Simulation summary

With r²SCAN shifted to the HSE06 gap, we obtain for KPaO₂S (P4mm, tetragonal) a n(E ⊥ c) at 589 nm of 2.07 and a refractive index nc at 589 nm of 2.40.
Calculations on Zr₄NbNi₅Sn₅ (R3m, rhombohedral) with r2SCAN meta-GGA yield a CIE 1976 lightness of 76, a CIE a* of 1, a colour coordinate b* of 1 and a CIELAB chroma of 1.